DFT results

| Compound | Symmetry | System | Method | Remark | CBM depth below vacuum [eV] | lab value |
|---|---|---|---|---|---|---|
| BaMg2Si2O7 | C2/c | (11-2) surface, ending in Ba (out of BaO) over Ba, O (out of BaO) and 4 O, from the bulk band edges | DFT-r2SCAN | - | 0.4 | - |
| orthorhombic TeF4 | #19 | (102) surface plane, top layer F, then half a plane of F, TeF3 (out of Te2F3), F, F, Te2F2 (out of Te2F3), F, half a plane of F and F, from the bulk band edges | r²SCAN+rVV10 | - | 3.6 | - |
| triclinic CuWO4 | #2 | (001) surface plane, top layer O, then Cu, from the bulk band edges | DFT-HSE06 | - | 3.7 | - |
| HgCdSe2 | Cm | (010) surface, ending in HgCdSe2 over HgCdSe2, from the bulk band edges | DFT-HSE06 | - | 5.3 | - |
| cubic ErCu3Fe4O12 | #204 | (100) surface plane, top layer half a plane of Fe, then 2 O, from the bulk band edges | DFT-HSE06 | 4f levels left out | 5.3 | - |
| orthorhombic MgCr2O4 | #63 | (001) surface plane, top layer O, then Cr, from the bulk band edges | DFT-HSE06 | - | 2.4 | - |
| hexagonal Sc2O2S | #194 | (0001) surface plane, top layer O, then Sc, from the bulk band edges | DFT-r2SCAN | - | 3.2 | - |
| monoclinic SrGa2O4 | #14 | (10-1) surface plane, top layer half a plane of Sr, then 2 O, from the bulk band edges | DFT-HSE06 | - | 1.6 | - |
| triclinic AgVP2Se6 | #1 | (001) surface plane, top layer Se, then 2 Se, from the bulk band edges | r²SCAN+rVV10 | - | 5.0 | - |
| orthorhombic YBO2Te | #36 | (110) surface plane, top layer Te, then Y, from the bulk band edges | DFT-HSE06 | - | 3.1 | - |
| tetragonal SmSF | #129 | (001) surface plane, top layer S, then Sm, from the bulk band edges | DFT-HSE06 | 4f levels left out | 5.0 | - |
| trigonal GeSb4Te6S | #164 | (0001) surface plane, top layer Te, then Sb and Te, from the bulk band edges | DFT-HSE06 | - | 4.2 | - |
| cubic In4GeS4 | #205 | (100) surface plane, top layer In, then In and 2 S, from the bulk band edges | DFT-r2SCAN | - | 4.2 | - |
| triclinic Ta2VF12 | #2 | (011) surface plane, top layer F, then F and F, from the bulk band edges | r²SCAN+U+rVV10 | - | 4.2 | - |
| monoclinic YSc5N6 | #12 | (111) surface plane, top layer Sc2N2, then YScN2, from the bulk band edges | DFT-r2SCAN | - | 3.2 | - |
| CsCl-type BaTe | - | (110) surface plane, top layer BaTe, then BaTe, from the bulk band edges | DFT-HSE06 | - | 2.6 | BaTe (cubic, Fm-3m): electron affinity = 1.43 eV (298 K) |